DFT results

DFT-r2SCAN predicts that MgV3N4 [P63/mmc, no. 194] (remark: the magnetic order is undecided) has a largest atomic moment of 0.10 μB, a magnetisation of 0.05 T, a size of the spin polarisation at Fermi level of 29 % and a lead of parallel spins over the best other order of 0.0 meV per magnetic atom.
r²SCAN+U, by a search for non-collinear orders predicts that Ba2CuO3 [Immm, no. 71] has a net moment with spins free to turn of 0.00 μB per formula unit.
r²SCAN+rVV10 gives ScNiAs [P-62m, no. 189] a magnetic moment of 0.00 μB/atom.
DFT-r2SCAN gives CaV4CoInSi [Pmma, no. 51] (NSP calculation) a volume of 16.4 Å³/atom.